triclinic HfSi2GeO8 [#2]
functional: r2SCAN
remark: doubtful: it includes the strain energy of another functional's geometry
mixing energy relative to Si3GeO8 and Hf3GeO8 in the C2/m structure: 80.65 meV atom⁻¹